Computed values

crystal	symmetry	functional	result
CuAu2ZnGa	P21/m	r²SCAN	average Bader volume of Cu 12.1 Å3; average Bader volume of Au 19.6 Å3; average Bader volume of Zn 11.6 Å3; average Bader volume of Ga 13.3 Å3
CaZrSiO5	C2/c	r²SCAN	average Bader volume of Ca 12.6 Å3; average Bader volume of Zr 9.9 Å3; average Bader volume of Si 2.8 Å3; average Bader volume of O 15.4 Å3
TiIr5	Cmmm	r²SCAN	average Bader volume of Ti 8.2 Å3; average Bader volume of Ir 15.5 Å3
BaRhSi3	I4mm	r²SCAN	average Bader volume of Ba 22.8 Å3; average Bader volume of Rh 21.4 Å3; average Bader volume of Si 17.6 Å3
Fr6Zn2O5	Cm	r²SCAN+rVV10	average Bader volume of Fr 37.8 Å3; average Bader volume of Zn 15.4 Å3; average Bader volume of O 18.0 Å3
SrMg30TiO32	P4/mmm	r²SCAN+U	average Bader volume of Sr 13.1 Å3; average Bader volume of Mg 4.5 Å3; average Bader volume of Ti 9.6 Å3; average Bader volume of O 14.3 Å3
C17H9F4N	P-1	r²SCAN+rVV10	average Bader volume of C 9.7 Å3; average Bader volume of H 6.5 Å3; average Bader volume of N 16.9 Å3; average Bader volume of F 14.9 Å3
BaCuScTe2Se	Cmcm	r²SCAN+rVV10	average Bader volume of Ba 26.8 Å3; average Bader volume of Cu 14.8 Å3; average Bader volume of Sc 11.6 Å3; average Bader volume of Te 39.4 Å3; average Bader volume of Se 29.9 Å3
CaMgCu2Ge2	P-3m1	r²SCAN	average Bader volume of Ca 14.1 Å3; average Bader volume of Mg 5.6 Å3; average Bader volume of Cu 17.9 Å3; average Bader volume of Ge 25.4 Å3
Y2NiSn4	Amm2	r²SCAN	average Bader volume of Y 17.4 Å3; average Bader volume of Ni 16.4 Å3; average Bader volume of Sn 29.0 Å3
calcium tungstate	P2/c	r²SCAN	average Bader volume of Ca 11.6 Å3; average Bader volume of W 9.1 Å3; average Bader volume of O 13.9 Å3
Ca2La2MgTi3O12	P21/c	r²SCAN	average Bader volume of Ca 11.5 Å3; average Bader volume of La 17.4 Å3; average Bader volume of Mg 4.2 Å3; average Bader volume of Ti 6.8 Å3; average Bader volume of O 12.6 Å3
NaTl3Pa2S6	C2/m	r²SCAN+rVV10	average Bader volume of Na 9.2 Å3; average Bader volume of Tl 29.7 Å3; average Bader volume of Pa 20.1 Å3; average Bader volume of S 29.4 Å3
La2Zn5Al	Cmcm	r²SCAN	average Bader volume of La 23.5 Å3; average Bader volume of Zn 19.9 Å3; average Bader volume of Al 21.4 Å3
BaGeSb	P-6m2	r²SCAN+rVV10	average Bader volume of Ba 29.3 Å3; average Bader volume of Ge 30.8 Å3; average Bader volume of Sb 37.7 Å3
La2RuAu	P2/m	r²SCAN	average Bader volume of La 22.0 Å3; average Bader volume of Ru 26.0 Å3; average Bader volume of Au 29.6 Å3
Lu2Ta2O7Cl2	C2/m	r²SCAN	average Bader volume of Lu 12.2 Å3; average Bader volume of Ta 9.2 Å3; average Bader volume of O 12.6 Å3; average Bader volume of Cl 24.2 Å3
C5H5BrClN	Pca21	r²SCAN+rVV10	average Bader volume of C 10.3 Å3; average Bader volume of H 5.1 Å3; average Bader volume of N 12.8 Å3; average Bader volume of Br 33.2 Å3; average Bader volume of Cl 35.9 Å3
DyIBr2	C2/m	r²SCAN+rVV10	average Bader volume of Dy 16.2 Å3; average Bader volume of I 51.0 Å3; average Bader volume of Br 39.9 Å3
Ca8Ir2Ag	Cm	r²SCAN	average Bader volume of Ca 19.0 Å3; average Bader volume of Ir 59.3 Å3; average Bader volume of Ag 57.6 Å3
Ca5Ni3	I4/mcm	r²SCAN	average Bader volume of Ca 17.0 Å3; average Bader volume of Ni 37.5 Å3
C12H19BiN2O4S	Pc	r²SCAN+rVV10	average Bader volume of N 9.0 Å3; average Bader volume of H 6.7 Å3; average Bader volume of Bi 23.5 Å3; average Bader volume of C 9.9 Å3; average Bader volume of O 16.9 Å3; average Bader volume of S 3.6 Å3
LaGeSbO6	P312	r²SCAN	average Bader volume of La 19.2 Å3; average Bader volume of Ge 6.1 Å3; average Bader volume of Sb 8.9 Å3; average Bader volume of O 14.2 Å3
Ca2Au3Ga4	Cmce	r²SCAN	average Bader volume of Ca 14.1 Å3; average Bader volume of Au 25.3 Å3; average Bader volume of Ga 18.2 Å3
CrGa4	Im-3m	r²SCAN	average Bader volume of Cr 12.2 Å3; average Bader volume of Ga 18.9 Å3
TiV2Se4S2	P3m1	r²SCAN+rVV10	average Bader volume of Ti 9.0 Å3; average Bader volume of V 9.9 Å3; average Bader volume of Se 26.5 Å3; average Bader volume of S 26.0 Å3
Rb4TlF5	I4	r²SCAN	average Bader volume of Rb 26.0 Å3; average Bader volume of Tl 30.4 Å3; average Bader volume of F 17.5 Å3
orthorhombic copper germanate	Pmma	r²SCAN+rVV10	average Bader volume of Cu 10.2 Å3; average Bader volume of Ge 7.6 Å3; average Bader volume of O 13.5 Å3
C21H44LiN3Si2	P1	r²SCAN+rVV10	average Bader volume of Li 3.5 Å3; average Bader volume of Si 4.1 Å3; average Bader volume of C 9.4 Å3; average Bader volume of N 14.3 Å3; average Bader volume of H 7.1 Å3
ZrTi2Co	Cmcm	r²SCAN	average Bader volume of Zr 18.0 Å3; average Bader volume of Ti 13.6 Å3; average Bader volume of Co 21.9 Å3
Ni2PtS6	C2/m	r²SCAN+rVV10	average Bader volume of Ni 9.1 Å3; average Bader volume of Pt 15.4 Å3; average Bader volume of S 21.5 Å3
Mg3Cu	Pnma	r²SCAN	average Bader volume of Mg 9.2 Å3; average Bader volume of Cu 49.8 Å3